DFT-PBEsol run on Co4InSe8 (I-4m2, No. 119), S-on-Se substitution (3-fold site), 1/16 substitution finished: D(E) averaged from about 0.4 eV below to about 0.4 eV above EF = 0.625 states/eV per atom
DFT-HSE06 run on MnNiS4 (C2/m, No. 12), 2D form, 1 ML finished: magnetic moment per atom = 0.5 μ_B/atom
DFT-HSE06 run on Sc5Bi (Cmmm, No. 65), (100) surface plane, 4.5 Å thin film finished: D(E) averaged from about 0.2 eV below to about 0.2 eV above EF = 1.252 states/eV per atom
DFT-r2SCAN run on Zr3Ti3GaSb2 (P-62m, No. 189), Hf-on-Ti substitution, x_Hf = 11.1% finished: D(E) averaged from about 0.4 eV below to about 0.4 eV above EF = 0.500 states/eV per atom
DFT-HSE06 run on PdAuIn2 (P4/mmm, No. 123) (remark: doubtful) finished: D(E) averaged from about 0.4 eV below to about 0.4 eV above EF = 0.223 states/eV per atom
HLE17 run on MoCr4Ir (F-43m, No. 216) finished: D(E) averaged from about 0.4 eV below to about 0.4 eV above EF = 1.179 states/eV per atom
optB88-vdW run on PtNiAl3 (P3m1), Ir substituting for Pt, 1 in 6 (remark: doubtful: it includes the strain energy of another functional's geometry) finished: ΔE_sub = 0.2 eV
rev-vdW-DF2 run on PtS2 (R-3m, No. 166) (remark: doubtful) finished: electron band mass = 0.30 m_e
DFT-HSE06 run on Rb2LiCrI6, slab cut parallel to the (10-10) plane, thickness t ≈ 14 Å (ordered-cell indices) finished: magnetic moment per atom = 0.3 μ_B/atom
DFT-r2SCAN run on Co2FeAl (Fm-3m, No. 225), vanadium-on-Al substitution, x_V = 25% finished: D(E) averaged from about 0.4 eV below to about 0.4 eV above EF = 0.335 states/eV per atom, electron spin polarization in an energy window around EF = 49.26 %, total spin moment per cell = 21.8 Bohr magnetons, highest spin magnetic moment among all atomic sites = 3.004 Bohr magnetons
DFT-r2SCAN run on Sn2NiF6 (P-3, No. 147), (10-10) surface plane, 10.1 Å thin film finished: E_vac − E_CBM = 3.8 eV
SevenNet-l3i5 (machine-learned potential) run on Sc4IrBi2 (C2/c), Pt substituting for Ir, 1 in 4 finished: ΔE_sub = -0.2 eV
MACE-MPA-0 (machine-learned potential) run on tialite (Al2TiO5), Pd-on-Ti substitution, 1/6 substitution finished: ΔE_sub = 8.7 eV
DFT-HSE06 run on V2Mo2Al3 (R-3m), (0001) surface, 6.1 Å film finished: computed band-gap energy = 0.0 eV
DFT (LDA) run on NiSiP2 (P-4m2), neutral Si-on-P antisite, 32-atom cell, from the pure elements (remark: doubtful: it includes the strain energy of another functional's geometry) finished: defect formation energy = 1.0 eV
WC run on CuBiS2 (R-3m, No. 166), (11-20) surface plane, 10.4 Å thin film finished: ionization potential = 4.9 eV